Calculated properties

Crystal, Space group, Case, Method, Remark, Result
ordered AgIn0.5Ga0.5Te2, I-4, "Sn_{Ga} center, sublattice concentration 1/5", PBEsol, -, ΔE_sub 0.86 eV
ordered Sn0.75Si0.25O2, R-3, "Bi_{Sn} center, sublattice concentration 1/6", HSEsol, doubtful, net magnetic moment of the simulation cell (spin only) 0.000 μ_B; largest single-site spin moment (m_max) 0.000 μ_B